Simulation summary

crystal & space group & system & method & remark & result \\
\hline
GeSb₂Te₄ (GST124) & - & isolated sheet & HSE06@PBE & doubtful: the step to a band edge, which was taken from another method's bands, may not hold here & ionisation energy 4.7 eV \\
GaAl₄As₃Sb₂ & R3m & (112̄0) surface plane, 4.2 Å slab & PBE & - & average nearest-neighbor distance ⟨d_NN⟩ 2.472 Å; film thickness (nucleus to nucleus) 2.993 Å; minimum interatomic distance 2.417 Å \\
Mg₂SO & I4̄2d & - & HSE06@PBE & - & calculated VBM–CBM gap 2.3 eV \\
PdPtCu₆ & Fm3̄m & - & WC & doubtful: it includes the strain energy of another functional's geometry & formation energy referenced to the Pm3̄m phases of PtCu₃ and PdCu₃ -4.957 meV per atom \\
Y₇TiN₈ & Fmm2 & closely spaced dopants & r²SCAN & - & unit-cell parameter a 9.610 Å; lattice parameter b 13.65 Å; c lattice constant 13.65 Å; closest separation of the Ti atom pair 3.330 Å \\
Hf₂CN & P4/mmm & - & PET-OMat-S (machine-learned potential) & - & formation energy referenced to the Fm3̄m phases of HfN and HfC -64.20 meV per atom \\
Pd₃Cu & I4/mmm & - & PBEsol & - & unit-cell parameter a 3.789 Å; c lattice constant 7.709 Å \\
HfZrSe3Te & P21/m & - & optB88-vdW & doubtful: it includes the strain energy of another functional's geometry & formation energy per atom -1.3 eV/atom \\